{"formula": "amorphous mixed oxide of indium, gallium and zinc in the atomic proportions 1:2:1", "case": "Ga atom (bonded to 4 O; to 5 O without the defect; 2.30 Å from the defect) at an O vacancy (charge +2; the missing O was bonded to 2 Ga and 1 Zn; nearest metals Zn at 2.1 Å, Ga at 2.3 Å, Ga at 2.9 Å, Ga at 3.0 Å and Zn at 3.7 Å)", "xc": "r²SCAN", "remark": "such values missed their lab check; a learned potential made the glass", "⁷¹Ga quadrupolar coupling constant C_Q [MHz]": 19.9, "EFG asymmetry parameter η": 0.02}
{"formula": "Mo", "sg": "Im-3m", "case": "kink in the step along [-111] on the (211) surface, unreconstructed, from the vicinal (15 5 8) and (15 7 10) surfaces with kinks 8.1 Å apart and terraces 10.6 and 11.6 Å wide, mean of its two sorts of kink", "xc": "GGA-PBEsol", "remark": "the same calculation in r2SCAN+rVV10 missed its lab check; not converged with the slab's thickness or the k-mesh", "energy cost of forming a single kink [meV]": 280, "inverse linear density of thermal kinks estimated at 25 °C with no kink–kink interaction [nm]": 7200, "inverse linear density of thermal kinks estimated at 200 °C with no kink–kink interaction [nm]": 130, "inverse linear density of thermal kinks estimated at 400 °C with no kink–kink interaction [nm]": 17}
{"formula": "gaseous CoFCl(tmeda)", "case": "name: chlorofluoro(tetramethylethylenediamine)cobalt", "xc": "G0W0@ωB97X-D3(BJ)//ωB97X-D3(BJ)", "remark": "not checked against measurements", "EB of occupied level 13 (numbered from the HOMO, degenerate levels grouped) [eV]": 11.2, "EB of occupied level 14 (numbered from the HOMO, degenerate levels grouped) [eV]": 11.3, "EB of occupied level 15 (numbered from the HOMO, degenerate levels grouped) [eV]": 11.6, "EB of occupied level 16 (numbered from the HOMO, degenerate levels grouped) [eV]": 11.7, "EB of occupied level 17 (numbered from the HOMO, degenerate levels grouped) [eV]": 11.9, "EB of occupied level 18 (numbered from the HOMO, degenerate levels grouped) [eV]": 12.1}
{"formula": "hydrogen-passivated Si(100)-2×1 surface with a single H on every dimer atom", "case": "C atom (in C5H5; bonded to H and 2 C, and to Si of the surface) of the adsorbed product of the step Si-H* + CoCp2 → Si-C5H5* + CoH(C5H5), coverage 0.85 per nm²", "xc": "r2SCAN ΔSCF on r2SCAN+rVV10 geometries", "remark": "the product may have lower forms", "C 1s binding energy (referenced to the vacuum level of the adsorbate-free surface, calibrated to one measured line) [eV]": 289.06}
{"formula": "4H-SiC(0001) fully terminated by H on the top-layer Si atoms, one per atom", "case": "reaction Si-H* + WF6 → Si-WF5* + HF (ligand exchange on a hydrogen-ended surface), 0.98 nm² cell", "xc": "transition-state theory on r2SCAN+rVV10", "remark": "not checked against measurements; a lower path may exist; on the hexagonally stacked one of this polytype's two terraces", "lg(k/s⁻¹) for passage over the barrier from the adsorbed state at 300 °C": -14.2, "lg(k/s⁻¹) for passage over the barrier from the adsorbed state at 400 °C": -10.3}
{"formula": "CH3C(C)NH2(ads) → CH3C(C)NH(ads) + H(ads) on the Pt(111) surface", "xc": "optB88-vdW//rev-vdW-DF2", "remark": "not checked against measurements", "ΔE_rxn (species adsorbed separately) [eV]": 0.62}
{"formula": "a single Al adatom on Ru(0001) under 1.5% of biaxial tension", "xc": "r2SCAN+rVV10", "d(ad–Ru), shortest, most stable site [Å]": 2.46, "Δz from the clean surface's topmost atom, at the most stable binding site [Å]": 1.80, "Bader charge at the preferred adsorption site [e]": 1.17, "Hirshfeld spin moment (absolute value) of the adsorbed atom at its global-minimum adsorption site [μB]": 0.00, "E_hcp − E_fcc [eV]": -0.168}
{"formula": "amorphous mixed oxide of indium, gallium and zinc in the atomic proportions 10:1:1", "case": "O atom (bonded to 2 In and 1 Ga; 3.57 Å from the defect) at an O vacancy with one H 2.5 Å away (charge -1; as H on metal; the missing O was bonded to 3 In and 1 Ga; the metals nearest to the vacant site are Ga at 1.6 Å, In at 2.1 Å, In at 2.2 Å, In at 2.4 Å and In at 3.6 Å)", "xc": "HSE06 on r2SCAN geometries", "remark": "such values missed their lab check; a learned potential made the glass; the structure isn't a minimum in HSE06; metals trap two of the electrons, and in HSE06 such forms are almost never as stable as charge +1", "oxygen-17 quadrupolar coupling C_Q [MHz]": -5.16}
{"formula": "antiferrodistortive strontium titanate", "case": "Cd substituting for Ti (Cd_{Ti}), charge -2, atom: Sr with 12 O at 2.59 to 2.98 Å, 3.4 Å from the defect", "xc": "PBEsol ΔSCF on r2SCAN geometries", "remark": "such values missed their lab check, which had only other elements", "Sr 3d core-level shift (CLS) referenced to the ideal bulk crystal [eV]": 0.15}
{"formula": "interstitial N at the coincidence interface of Si-terminated CoSi2(111) with bcc Ta(110)", "case": "one solute atom per 1.22 nm², matched at 5:8 surface cells, rotated by 24.7°, Ta strained by 0.5% and -1.5%", "xc": "GGA-PBEsol", "remark": "the same calculation in r2SCAN missed its lab check; an idealized interface, with no sites tried inside the Ta; the conductor would break within itself first", "solute-induced change in the work of separation per solute atom in the Rice-Wang model, solute on the CoSi2 side after fracture (negative = embrittling) [eV]": 1.94}
{"formula": "supported Zn_3 cluster on bare TiN(100)", "case": "lowest form found, unreacted with the surface", "xc": "GGA-PBEsol", "remark": "the same calculation in r2SCAN+rVV10 missed its lab check", "energy gain per atom on clustering of isolated adatoms (positive if clustering is favorable) [eV]": 0.35, "E_detach (one atom to an isolated adatom) [eV]": 0.66, "energy per metal atom referenced to the bulk phase of the metal [eV]": 0.92, "per-atom atomisation energy of the adsorbed cluster into gas-phase atoms, leaving the clean slab [eV]": 0.66}
{"formula": "alpha-quartz SiO2", "sg": "P3221", "case": "C on Si's site next to Hf on Si's site, charge +1, spin 1/2, about C1 symmetry, nucleus: Si with 4 O at 1.59 to 1.68 Å, 1.68 Å from the atom with the most spin", "xc": "r2SCAN on HSE06 geometries", "remark": "the isotropic part lacks core polarization", "isotropic ²⁹Si hyperfine parameter A_iso [MHz]": 39.5, "silicon-29 dipolar hyperfine coupling constant (A∥ − A_iso)/2 [MHz]": -0.75}
{"formula": "Si0.5Ge0.5(100)-(2×1), with one H on each dimer atom", "case": "Mg atom (in C5H5Mg; bonded to 5 C, and to Si of the surface) of the adsorbed product of the step Si-H* + MgCp2 → Si-Mg(C5H5)* + CpH, coverage 0.82 per nm²", "xc": "HSE06 ΔSCF on r2SCAN+rVV10 geometries", "remark": "its lab check passed, but had no case like this; one random arrangement of the alloy; its calibration, in a metal, may not carry over; the product may have lower forms", "Mg 2p3/2 binding energy (referenced to the vacuum level of the adsorbate-free surface, calibrated to one measured line) [eV]": 55.34}
{"formula": "one adsorbed Nb atom on an Rh(110) substrate", "xc": "transition-state theory on RPBE with PBEsol's prefactor", "remark": "the same calculation in r2SCAN+rVV10 missed its lab check on barriers; the adatom is metastable, as it's lower once it enters or rearranges the surface; the prefactor is assumed, and may be tenfold off", "adatom-surface atom exchange rate per path at 25 °C [s⁻¹]": 3.6e+07, "adatom-surface atom exchange rate per path at 100 °C [s⁻¹]": 3.1e+08, "adatom-surface atom exchange rate per path at 250 °C [s⁻¹]": 3.7e+09, "adatom-surface atom exchange rate per path at 400 °C [s⁻¹]": 1.4e+10}
{"formula": "amorphous Ga-Zn-O with Ga:Zn = 1:1", "case": "O atom (bonded to 1 Ga and 2 Zn at 1.88 to 1.96 Å), defect-free, quenched sample 4", "xc": "HSE06 on r2SCAN geometries", "remark": "such values missed their lab check; a learned potential made the glass", "oxygen-17 quadrupolar coupling C_Q [MHz]": 4.80}
{"formula": "amorphous mixed oxide of indium, gallium and zinc in the atomic proportions 1:4:1", "case": "O atom (bonded to 1 In and 3 Ga; to 1 In and 2 Ga without the defect; 2.41 Å from the defect) at interstitial H (charge -1; as H on metal; nearest metals Ga at 1.6 Å, Ga at 1.6 Å, Ga at 2.5 Å, Ga at 3.1 Å and Ga at 3.3 Å)", "xc": "r²SCAN", "remark": "not checked against measurements; a learned potential made the glass; usually not the lowest form at this charge; includes a lasting rearrangement of the glass; without the cell's charged background, about 0.2 eV higher per unit of positive charge; with the core hole its sign may differ", "initial-state O 1s core-level binding energy shift relative to the O average in the defect-free film [eV]": -0.21, "change in the atom's initial-state O 1s binding energy on introducing the defect [eV]": -0.27}
{"formula": "amorphous mixed oxide of indium, gallium and zinc in the atomic proportions 2:3:1", "case": "O atom (bonded to 2 In and 1 Ga at 2.09 Å), defect-free, quenched sample 4", "xc": "r²SCAN", "remark": "such values missed their lab check; a learned potential made the glass", "oxygen-17 quadrupolar coupling C_Q [MHz]": 4.26, "EFG asymmetry parameter η": 0.30}
{"formula": "substitutional Be on the W site in amorphous W36Si14N50", "case": "mean over sites", "xc": "PBEsol on r2SCAN geometries", "remark": "not checked against measurements; a learned potential made the glass; other atoms move most in some hops; sites were chosen for an easy hop of the host's atom", "ΔE‡ for the hop into a neighboring W vacancy [eV]": 0.77}
{"formula": "substitutional Zr on the Ti site in amorphous Ti42Si8N50", "case": "mean over sites", "xc": "r²SCAN", "remark": "a learned potential made the glass", "electrons lost by Zr according to Bader charge analysis [e]": 2.01, "Bader volume of Zr [Å³]": 11.9, "atomic magnetic moment of Zr [μB]": 0, "nearest-neighbor distance of Zr [Å]": 2.12}
{"formula": "amorphous In-Ga-O with In:Ga = 1:5", "case": "O atom (bonded to 3 Ga; 3.61 Å from the defect) at an O vacancy (charge 0; the missing O was bonded to 1 In and 2 Ga; nearest metals In at 1.8 Å, Ga at 1.8 Å, Ga at 3.0 Å, Ga at 3.1 Å and Ga at 3.5 Å)", "xc": "r²SCAN", "remark": "not checked against measurements; a learned potential made the glass; with the core hole its sign may differ", "initial-state O 1s core-level binding energy shift relative to the O average in the defect-free film [eV]": 0.25, "change in the atom's initial-state O 1s binding energy on introducing the defect [eV]": -0.05}
{"formula": "ZrO2:Tb (Pca2₁, 18.8% cation-site substitution, 4.69% of O sites vacant for charge balance)", "case": "stress-free, one quasi-random Zr26Tb6O61 cell", "xc": "r2SCAN+rVV10", "remark": "the polar phase is strongly distorted; a more distorted form of the stress-free polar phase is lower", "mean static relative permittivity at constant strain": 28.3, "static dielectric tensor component ε11 at fixed strain, with 1 along the long axis a": 23.7, "constant-strain static dielectric constant, b-axis component": 26.5, "ε33^S (static, polar axis c)": 34.8}
{"formula": "RuAl(110) slab with Al/Ru termination and a NO adsorbate layer", "case": "1.01 nm² cell", "xc": "r2SCAN+rVV10//rev-vdW-DF2", "remark": "not checked against measurements; the slab's lower magnetic state isn't used", "mean adsorption energy per adsorbate at 1.0 per nm² (negative values mean binding) [eV]": -2.87, "mean adsorption energy per adsorbate at 3.9 per nm² (negative values mean binding) [eV]": -3.01, "mean adsorption energy per adsorbate at 5.9 per nm² (negative values mean binding) [eV]": -2.98, "mean adsorption energy per adsorbate at 7.9 per nm² (negative values mean binding) [eV]": -2.96, "mean adsorption energy per adsorbate at 8.9 per nm² (negative values mean binding) [eV]": -2.71, "mean adsorption energy per adsorbate at 11.8 per nm² (negative values mean binding) [eV]": -2.20}
{"formula": "calcium fluoride", "sg": "Fm-3m", "case": "Ca vacancy defect adjacent to a F interstitial (Vac_{Ca}–F_{i}), charge -1, C3v symmetry, local vibrational mode: the only one, mainly a stretch of F-F", "xc": "r²SCAN", "remark": "the structure may be metastable in r2SCAN", "harmonic wavenumber ν̃ [cm^-1]": 943}
{"formula": "hydroxylated β-Ga2O3(010), with 5.8 terminal OH and 5.8 bridging OH per nm²", "case": "reaction OH* + phenol → OPh* + H2O (surface group's replacement), 1.37 nm² cell", "xc": "ωB97M-V//r2SCAN+rVV10", "remark": "not checked against measurements", "precursor-state adsorption energy before reaction (negative = bound) [eV]": -1.13, "energy of the separated products relative to the separated reactants [eV]": -0.25, "E_rxn at the most stable site found (separated products vs. separated reactants) [eV]": -0.46, "E(adsorbed products) − E(separated reactants), before desorption [eV]": -0.70, "energy cost of desorbing the gaseous product from the surface [eV]": 0.45}
{"formula": "oxidation of the Si–Si bond in the silicon cluster model Si(SiH3)(OH)2-SiH3 by HO2⁻ in aqueous solution", "case": "1 further explicit water, etchant at 1 mol/L, an alternative to the lowest path found, multistep oxidation", "xc": "ωB97M-V/C-PCM//B3LYP-D4", "remark": "this method missed its lab check; with so few waters the barrier may be far off", "Gibbs free energy of activation ΔG‡ at 25 °C for the greatest climb from the reactants or any previously reached minimum [kJ/mol]": 26.3}
{"formula": "reaction Co(tmeda)Cl2* → CoCl2* + tmeda* on Si-terminated CoSi2(111) precovered with 8.1 H per nm²", "case": "1.49 nm² cell, tmeda: tetramethylethylenediamine", "xc": "rev-vdW-DF2", "remark": "the layer has a lower arrangement that the search missed", "r(Co···N) of the scissile bond in the transition structure [Å]": 3.25, "magnitude of the imaginary vibrational wavenumber at the saddle point, slab kept rigid [cm^-1]": 56, "net atomic Bader charges summed over the adsorbate in the transition state [e]": -0.80, "zero-point energy correction to the forward activation energy [eV]": -0.03}
{"formula": "near-interface oxygen vacancy in a-ZrO2/a-Al2O3", "case": "0.6 Å into the amorphous ZrO2 from interface 1, at a site bonded to 3 Zr", "xc": "HSE", "remark": "one site in one model; this method missed its lab check", "isotropic Zr-91 hyperfine coupling constant of the atom with the largest spin density, charge state +1 [MHz]": -183.7}
{"formula": "α-gallium nitride", "case": "Ta substituting for Ga (Ta_{Ga}), charge +1, spin 1/2, about Cs symmetry", "xc": "HSE", "integrated spin density summed over all Ga sites [electrons]": 0.12, "integrated spin density summed over all N sites [electrons]": 0.19, "integrated spin density summed over all Ta sites [electrons]": 0.69}
{"formula": "β-Si3N4(0001) with 6.0 NH2 and 6.0 NH per nm²", "case": "etch step (*N)2(*NH)Sn(NH2) + HF(g) + H2O(g) → (*N)2(*NH)SnF + H2O(g) + NH3(g) (HF replacing NH2, with H2O as the proton's relay; Sn in place of the reacting Si atom), 1.50 nm² cell", "xc": "RPBE//r2SCAN+rVV10", "remark": "not checked against measurements; a proton is already shared or passed in the adsorbed state", "pre-reaction coadsorption energy of the two molecules (negative values indicate binding) [eV]": -0.72}
{"formula": "a CuInP2S6-type monolayer of AgAlP2Se6", "case": "relaxed from a polar start, dipole pointing up", "xc": "r2SCAN+rVV10", "remark": "not checked against measurements; it has no polar well", "valence band maximum relative to the vacuum above (at M) [eV]": -5.699, "CBM at Γ vs. vacuum (top surface) [eV]": -3.818}
{"formula": "ditantalum nitride", "sg": "P-31m", "case": "Ca substituting for Ta (Ca_{Ta}), rich limits set by the pure elements or spontaneous vacancies, ignoring other compounds", "xc": "RPBE on r2SCAN geometries", "remark": "not checked against measurements", "Ca impurity formation energy in the Ta-rich limit, referenced to bulk Ca [eV]": 1.55, "Ca impurity formation energy in the N-rich limit, referenced to bulk Ca [eV]": 0.38}
{"formula": "baddeleyite-type hafnium oxide", "case": "N substituting for O adjacent to Ta substituting for Hf (N_{O}–Ta_{Hf}), charge 0, on the O site with 4 Hf at 2.14 to 2.25 Å", "xc": "r²SCAN", "remark": "such values missed their lab check", "initial-state O 1s core-level binding-energy shift relative to the perfect crystal, averaged over 2 atoms 3.3 Å from the defect center [eV]": -0.04, "initial-state O 1s core-level shift ΔEB with respect to the perfect crystal for the atom at 3.4 Å from the defect centre [eV]": -0.02, "initial-state O 1s core-level shift ΔEB with respect to the perfect crystal for the atom at 3.7 Å from the defect centre [eV]": -0.03, "initial-state O 1s core-level shift ΔEB with respect to the perfect crystal for the atom at 4.7 Å from the defect centre [eV]": -0.11}